Computed values

| Compound | Symmetry | System | Theory | Remark | Highest zone-center phonon [cm-1] |
|---|---|---|---|---|---|
| Na₃AsS₄ (sodium thioarsenate) | Pmn2₁, No. 31 | - | PET-OMAD-S+D3(BJ) (machine-learned potential) | without LO-TO splitting | 425 |
| BaSr₂Zn₃O₆ | C2, No. 5 | P = 3 GPa | DFT-r2SCAN | without LO-TO splitting | 672 |